At the r2SCAN meta-GGA level, a Zn atom (neighbours O at 1.81, 1.91 and 1.94 Å; nearest metal Zn at 2.97 Å; 2.58 Å from the defect) at interstitial H (charge +1; as a hydroxyl; nearest metals Ga at 2.5 Å, Ga at 2.5 Å, Zn at 2.6 Å, In at 2.9 Å and In at 3.2 Å) in low-density amorphous structure of InGaZnO₄ at 4.75 grams per cubic centimetre (remark: not checked against measurements; a learned potential made the glass; the structure isn't a minimum in HSE06; without the cell's charged background, about 0.2 eV higher per unit of positive charge; with the core hole its sign may differ) shows an initial-state Zn 1s core-level binding energy shift relative to the Zn average in the defect-free film of 0.68 eV and a ΔEB(Zn 1s, initial state) with respect to the same site in the defect-free cell of 0.87 eV.